RPBE run on Au segregant at the N-terminated Cu(111)/TiN(111) coincidence interface, one solute per 0.66 nm² of interface, lattice-matched at 4:3 surface cells with a 30° twist, mismatch strain of -2.4% and -2.4% taken up by TiN (remark: the same calculation in r2SCAN missed its lab check; an idealized interface, with no sites tried inside the TiN) finished: Rice-Wang change in the work of separation per solute atom (negative if embrittling) (solute on the Cu fracture surface) = -0.47 eV
HSE06 run on interstitial hydrogen near the interface between amorphous HfO2 and the underlying amorphous InGaZnO4, 5.4 Å deep in the amorphous InGaZnO4 measured from interface #2, number of O bonds 1 for charge +1 e and 1 for charge -1 e (remark: one site in one model; a metastable level; the glass itself may hold the carrier; the H stays a proton, with its electrons on the stack's own atoms; this method missed its lab check) finished: transition level above valence band of amorphous InGaZnO4 (0/-1) = 2.35 eV, transition level below conduction band of amorphous InGaZnO4 (0/-1) = 0.27 eV, transition level above valence band of amorphous HfO2 (0/-1) = 1.80 eV, transition level below conduction band of amorphous HfO2 (0/-1) = 3.76 eV
r²SCAN+rVV10 run on H-covered 4H-SiC(0001), reaction SiH2Cl2(g) + H* → SiH2Cl* + HCl(g) (exchange with a surface group; the two bonds swap partners) at a surface Si atom, 0.98 nm² cell (remark: not checked against measurements) finished: adsorption energy before reaction (negative if bound) = -0.20 eV, reaction energy (from the separated reactants to the separated products) = 1.15 eV, reaction energy (from the separated reactants to the adsorbed products, before desorption) = 0.93 eV, desorption energy of the gaseous product = 0.21 eV
r2SCAN run on a-InGaO (In:Ga = 1:1), In atom (bonded to 7 O; to 6 O without the defect; 2.42 Å from the defect) at interstitial H (charge -1; as a hydroxyl; nearest metals In at 2.4 Å, Ga at 2.5 Å, In at 2.5 Å, In at 2.7 Å and Ga at 3.0 Å) (remark: such values missed their lab check, which had only other elements; a learned potential made the glass; metals trap two of the electrons, and in HSE06 such forms are almost never as stable as charge +1; includes a lasting rearrangement of the glass) finished: quadrupole coupling C_Q of ¹¹⁵In = 197 MHz, field-gradient asymmetry η = 0.67
r2SCAN run on Ag impurity at the coincidence interface of (111)-oriented Cu and (0001)-oriented Ti, 1 solute per 0.66 nm², 4:3 surface unit cell match, twist angle 30°, Ti strain -0.6% and -0.6% (remark: this method missed its lab check; an idealized interface, with no sites tried inside the Ti; the conductor would break within itself first) finished: Rice-Wang change in the work of separation per solute atom (negative if embrittling) (solute on the Cu fracture surface) = -0.51 eV, change in the work of separation per area (solute on the Cu fracture surface) = -0.12 J/m²
r²SCAN with HSE06 band edges run on ordered In0.125Al0.875N (Cm), Ca_In defect, ordered phase of the alloy (remark: a further charge may be stable; this method missed its lab check) finished: highest stable charge = 0.00 e, lowest stable charge = -1 e
r²SCAN+rVV10 run on substrate-free ultrathin film of anatase-type TiO2 (parent space group I41/amd, (001) orientation, 8 cation layers), no adsorbates (remark: not checked against measurements) finished: mean bond length of O bound to 2 cations (at the surface) = 1.97 Å, mean Bader charge of O bound to 2 cations (at the surface) = -1.10 e, mean bond length of O bound to 3 cations (at the surface) = 1.94 Å, mean Bader charge of O bound to 3 cations (at the surface) = -1.19 e
rev-vdW-DF2 run on SiH4 adsorbed on Ni-terminated δ-Ni2Si(100) (axes b < a < c) precovered with 1.9 (EtCp) per nm², periodic surface cell of 1.57 square nanometres (remark: it may split as it lands) finished: shortest bond from adsorbate Si to surface Ni = 2.26 Å, shortest bond from adsorbate H to surface Ni = 1.56 Å, longest Si-H bond length within the adsorbate = 1.77 Å
r2SCAN run on (100) face of silicon, 2×1 reconstructed and covered with one hydrogen per dimer atom, after 5.1 hydrogen atoms per square nanometer are swapped for chlorine, recoil ejection of SiCl from the surface, T = 0 K, supercell area 1.18 nm², outward normal recoil of the whole SiCl species, with its Si atom 1.93 Å deeper than the topmost atom and 3 Si–Si bonds to the surface (remark: Bader's method divides the host's own bonds unreliably) finished: Bader charge of the kicked Si (before the kick) = 0.66 e, mean Bader charge of the Si bonded to it (before the kick) = 0.27 e
r²SCAN-D4/SMD//B3LYP-D4 run on cleavage of the Si–O bond in the borosilicate glass model cluster Si(OH)3-OB(OH)2 by aqueous HF, 3 additional explicit waters, etchant concentration 1 mol/L, associative mechanism, alternative to the lowest-energy path located (remark: this method missed its lab check) finished: Gibbs energy barrier at 25 °C (largest rise from the reactants or any minimum reached first) = 58.0 kJ/mol
RPBE//r²SCAN+rVV10 run on hydroxylated α-cristobalite SiO2(101) with 4.9 single silanols per nm², reaction La-O-H* + HfCl4 → La-O-HfCl3* + HCl (next cycle's ligand exchange; following O-H* + LaCp3 → O-La(C5H5)2* + CpH and then O-La(C5H5)2* + H2O → O-La(C5H5)(OH)* + CpH and then O-La(C5H5)(OH)* + H2O → O-La(OH)2* + CpH; the grafted La is bonded to two O and two OH of the surface), 1.63 nm² simulation cell (remark: not checked against measurements; other bonds change too; the reference surface relaxed to a lower form) finished: reaction energy (from the separated reactants to the separated products) = 0.31 eV, reaction energy (from the separated reactants to the adsorbed products, before desorption) = 0.44 eV, desorption energy of the gaseous product = -0.13 eV
r2SCAN run on Si2CN4 (Aea2), P on N's site, on the 8b site with 1 C neighbours at a mean 1.21 Å finished: unpaired electrons (charge +2) = 0.0, unpaired electrons (charge +1) = 1, unpaired electrons (charge 0) = 0.0, local moment on the P atom (charge +1, in its PAW sphere) = 0.30 μB
ωB97M-V//ωB97X-D3(BJ) run on dissociative electron capture by gaseous SnH2(OH) to give SnH(OH) + H⁻ (remark: not checked against measurements) finished: thermochemical threshold energy at 0 K = 0.74 eV
RPBE ΔSCF on r²SCAN+rVV10 geometries run on bare Mo(110), surface Mo atom (bonded to 10 Mo, and to C of the adsorbate; level with the adsorbate-free surface's top heavy atom; one of 2 alike) beside the adsorbed product of the step GaMe3 → GaMe2* + Me*, coverage 0.89 per nm² (remark: its lab check passed, but had no case like this; the product may have lower forms) finished: core-level Mo 3d5/2 binding energy (from the Fermi level, calibrated to one measured line) = 227.74 eV, core-level Mo 3d5/2 binding-energy shift (relative to the substrate's own line) = -0.16 eV
HSE06 run on a-ZrO2/a-SiO2 interface with a nearby oxygen vacancy, 2.7 Å from interface 1 in a-ZrO2, coordinated by 3 Zr (remark: one site in one model; includes a wider rearrangement of the stack; not converged with the cell's size; a lower structure may be missing; this method missed its lab check) finished: effective correlation energy U (charge +1) = 0.24 eV
r²SCAN+rVV10 run on Hf(NMe2)4 adsorbed on hydroxylated monoclinic HfO2(-111), with 2.3 terminal OH, 2.3 bridging OH and 2.3 H2O per nm², coverage 0.76 per nm², intact (remark: not checked against measurements; at best metastable, as a reacted form is lower in r2SCAN+rVV10; a bond of the surface opens) finished: adsorption energy (negative if bound) = -1.74 eV
r²SCAN+rVV10 with HSE06 band edges run on aluminum antimonide, S_Sb defect (remark: this method missed its lab check on levels) finished: zero phonon line (hole capture at charge 0) = 1.50 eV, relaxation energy (hole capture at charge 0) = 0.10 eV, emission width at 300 K (hole capture at charge 0) = 0.17 eV
transition-state theory with Eckart tunneling on r²SCAN-D4//ωB97X-D3(BJ) run on gas-phase reaction RuO4 + Si(OH)2(OSiH3)2 → RuO3(OSi(OH)(OSiH3)2)(OH), second reactant: a molecular model of a geminal silanol; surface modeled: silica (remark: not checked against measurements) finished: log10 of the rate constant in cm³ molecule⁻¹ s⁻¹ (100 °C, high-pressure limit) = -28.5, log10 of the rate constant in cm³ molecule⁻¹ s⁻¹ (200 °C, high-pressure limit) = -25.7, log10 of the rate constant in cm³ molecule⁻¹ s⁻¹ (300 °C, high-pressure limit) = -23.8, log10 of the rate constant in cm³ molecule⁻¹ s⁻¹ (400 °C, high-pressure limit) = -22.5
r²SCAN+rVV10 run on zinc blende GaN with Ca on 16.7% of the cation sites and Ti on 16.7% of the cation sites, stress-free, one quasi-random Ga32Ca8Ti8N48 cell finished: mean Bader charge of Ga = 1.62 e, mean Bader charge of Ti = 2.01 e, mean Bader charge of Ca = 1.45 e, mean Bader charge of N = -1.66 e
r2SCAN run on C11b WSi2 (314) twin boundary (remark: not checked against measurements) finished: work of separation = 3.09 J/m²
rev-vdW-DF2 run on O2 adsorbate on IrSi(011) with Si termination, indexed with axes b < a < c (remark: this method missed its lab check; some starts fell apart, so it may be short-lived) finished: adsorption energy (negative if bound) = -2.23 eV, formation energy (against H2O(g) and H2(g)) = 2.62 eV
PBEsol ΔSCF on r²SCAN+rVV10 geometries run on pristine GaAs (110) facet, surface Ga atom (bonded to 3 As, and to Cl of the adsorbate; 0.3 Å below the adsorbate-free surface's top heavy atom) beside the adsorbed product of the step HfCl4 → HfCl3* + Cl*, surface coverage 0.74 nm⁻² (remark: its lab check passed, but had no case like this; the product may have lower forms) finished: core-level Ga 2p3/2 binding-energy shift (relative to the substrate's own line) = 0.12 eV
r²SCAN-D4//PBE0-D3(BJ) run on gas-phase reaction InMe3 + HF → InMe2F + CH4 (remark: not checked against measurements) finished: reaction enthalpy at 298 K = -127.7 kJ/mol
optB86b-vdW run on parallel bilayer of PtSe2 on SnS2 midway between AbC AbC and AbC BcA stacking, sites labeled bottom to top, uppercase for anions and lowercase for cations, strained to the same lattice parameter (remark: not checked against measurements; sensitive to the choice of valence shells) finished: energy relative to AbC AbC stacking = 23.47 meV per unit cell, interlayer spacing between the facing atomic planes = 3.032 Å